Calculated properties

[GGA-PBEsol] LiGeP (P3m1) (remark: doubtful: two programs disagree under PBEsol): εs = 25
[GGA-PBEsol] InGaZnO4 (R3m, No. 160), ε_[1-100] = +0.75%, uniaxial (remark: doubtful): εs = 12
[r²SCAN+D3(BJ)] Rb2PdF2Br2 (Pmm2): εs = 5
[GGA-PBEsol] K2AuAs (Cmcm, No. 63) (remark: doubtful): εs = 13
[r²SCAN+D3(BJ)-ATM] CsICl6 (R-3m): εs = 8
[r²SCAN] BaTeWO6 (P3, No. 143): εs = 26
[GGA-PBEsol] ordered Ba0.25Sr0.5Ca0.25Se (P2/m, No. 10): εs = 13
[GGA-PBEsol] CsYZnSe3 (Cmcm): εs = 12
[r²SCAN] ordered Na0.5Li0.5InTe2 (I-4, No. 82), +4.5% [001]/[100] shear strain: εs = 9
[GGA-PBEsol] RbCdYCl6 (P312, No. 149): εs = 7
[r²SCAN] ordered Cs0.5K0.5Cl0.5I0.5 (R3m, No. 160): εs = 5
[r²SCAN] Ra2LaSbO6 (R-3, No. 148), with the lattice vectors of Ra2LaBiO6 (remark: doubtful): εs = 33
[r²SCAN] ordered Mg0.5Cd0.25Zn0.25O (Cm, No. 8), +0.5% (001) biaxial strain: εs = 8
[GGA-PBEsol] Sr2ZnO2Br2 (C2/m, No. 12): εs = 12
[GGA-PBEsol] Cs2TiBr5I (I4mm, No. 107) (remark: doubtful): εs = 9
[r²SCAN+D4] CsC (P-62m, No. 189): εs = 9
[r²SCAN] Li2AcAlTe2SeS (Cm, No. 8): εs = 15
[r²SCAN] CaCdZn2S4 (Amm2, No. 38): εs = 9
[GGA-PBEsol] Ir2SbAsSe2 (P21): εs = 23
[r²SCAN] SrCa2As2 (P-3m1, No. 164), +1.2% (0001) biaxial strain: εs = 13
[r²SCAN] MgTlF3 (Pm-3m, No. 221): εs = 15
[GGA-PBEsol] Ba2Sb2O7 (C2/m, No. 12): εs = 20
[r²SCAN] ordered MgAsS2Br0.5Cl0.5 (Cm, No. 8): εs = 17
[r²SCAN] K4ZnSb2 (R-3m, No. 166), -1% (10-10) biaxial strain: εs = 8
[r²SCAN] SrPtSeO6 (P312, No. 149), with the lattice vectors of SrPtWO6: εs = 11
[r²SCAN] Li2ZnGeS4 (I-42m, No. 121), with the lattice vectors of Li2ZnGeSe4: εs = 9
[GGA-PBEsol] Mg2BeHgZn2Te6 (C2, No. 5) (remark: doubtful): εs = 11
[GGA-PBEsol] Li2CdSiSe2Te2 (Fmm2) (remark: doubtful): εs = 10
[r²SCAN] RbGaPH (P63mc, No. 186): εs = 9
[r²SCAN] CdB2GeO6 (R-3, No. 148): εs = 9
[GGA-PBEsol] ordered Sc0.25In0.25Al0.5N (Cm, No. 8): εs = 54
[r²SCAN+D3(BJ)-ATM] Cs2KTlF4 (Cm, No. 8): εs = 9